Calculated properties

At the DFT-r2SCAN level, a VN/ZnSe(001) Schottky junction shows a specific interface energy γ_i of 1.08 J/m².

According to DFT-r2SCAN, Mg6Pd2Au (P-3m1) has an Au-site V_zz of 3.93 ×10²¹ V/m² and a η_Q(Au) of 0.00.

At the DFT-r2SCAN level, tetragonal Hf5Co2Ir (No. 140) shows an Ir-site V_zz of -2.07 ×10²¹ V/m² and a η_Q(Ir) of 0.00.

According to r2SCAN + SOC, tetragonal Zr4MnCu3 (No. 123) has an orbital moment μ_L of Mn for spins parallel to the c axis of -0.007 Bohr magnetons and a Mn orbital moment for magnetization along the a axis of 0.000 Bohr magnetons.

At the r2SCAN + SOC level, mobile electrons in trigonal SnAs4Se7 (No. 164) (remark: The undoped crystal's own electrons and holes change the coefficient by 10 μV/K or more up to 10¹⁹ per cm³ at 600 K and up to 10¹⁹ at 900 K, and the second set's often at heavier doping and lower temperature too. Those values hang on the gap, and on giving electrons and holes the same relaxation time. r2SCAN usually makes a gap too narrow. HSE06 gives these bands a gap of 0.42 eV) shows a peak relaxation-time-normalized power factor at 300 K with S at least 100 μV K⁻¹ in absolute value of 2.1 ×10¹⁰ W/(m K² s).

According to DFT-r2SCAN, tetragonal Ti3Mo2Au (No. 123) has an Au-site V_zz of -28.6 ×10²¹ V/m² and a η_Q(Au) of 0.00.

According to DFT-r2SCAN, 193Ir Mössbauer spectroscopy of trigonal CaGeIrO6 (No. 163) has a quadrupolar splitting for Ir of 0.89 mm/s, an Ir-site V_zz of 5.75 ×10²¹ V/m² and a η_Q(Ir) of 0.17.

At the r2SCAN with HSE06 band edges level, Al(Sn) in NASICON-type RbSn2(PO4)3 (6c site (0, 0, 0.15), most favorable growth conditions for this defect) (remark: further charges may be stable) shows a defect formation energy at the valence band maximum (q = 0) of 1.58 eV.